First-principles data

| Formula | Case | Theory | Remark | Result |
|---|---|---|---|---|
| vacuum-separated Hf0.5Zr0.5O2 (001) slab containing 2 cation planes and constructed from the non-centrosymmetric orthorhombic structure (space group Pca2_1) | P ∥ c, alt. Hf/Zr planes, F⁻ ads. on (+) face, O swapped for F on (−) face, 1 each per 26 Å² | r2SCAN+rVV10 | not checked against measurements; it may have no barrier to the lower form; only metastable | mean bond length of F bound to 1 cation (at the polarization's positive face) 1.94 Å; mean Bader charge of F bound to 1 cation (at the polarization's positive face) -0.73 e; average metal–oxygen bond distance for O bonded to 2 cations at the positively poled surface 1.97 Å; average Bader charge of 2-fold coordinated O on the positive polar surface -1.25 e; average metal–oxygen bond distance for O bonded to 3 cations at the positively poled surface 2.17 Å; average Bader charge of 3-fold coordinated O on the positive polar surface -1.26 e |
| vacuum-separated HfO2 (011) slab containing 8 cation planes and constructed from the non-centrosymmetric orthorhombic structure (space group Pca2_1) | polar axis ∥ c, surface O-to-F exchange (2 F per O) at a coverage of 1 exchanged O per 37 Å² on each face | r2SCAN+rVV10 | not checked against measurements; it may have no barrier to the lower form; only metastable | mean bond length of F bound to 1 cation (at the polarization's negative face) 1.90 Å; mean Bader charge of F bound to 1 cation (at the polarization's negative face) -0.69 e; mean M–(μ_2-F) bond distance on the face with negative bound charge 2.16 Å; mean Bader charge on F atoms coordinated to 2 cations on the negatively poled surface -0.77 e; mean M–(μ_3-O) bond distance on the face with negative bound charge 2.10 Å; mean Bader charge on O atoms coordinated to 3 cations on the negatively poled surface -1.30 e |
| a free-standing (011) film of 8 cation layers cut from polar orthorhombic (Pca21) ZrO2 | polar axis c, with 1 × (O replaced by 2 F) on each face per 38 Å² cell, faces named by its polarization as cut | r2SCAN+rVV10 | not checked against measurements; the film left that phase as it relaxed, and what it became depends on the search | mean bond length of F bound to 1 cation (at the polarization's negative face) 1.91 Å; mean Bader charge of F bound to 1 cation (at the polarization's negative face) -0.70 e; mean M–(μ_2-F) bond distance on the face with negative bound charge 2.19 Å; mean Bader charge on F atoms coordinated to 2 cations on the negatively poled surface -0.80 e; mean M–(μ_3-O) bond distance on the face with negative bound charge 2.11 Å; mean Bader charge on O atoms coordinated to 3 cations on the negatively poled surface -1.30 e |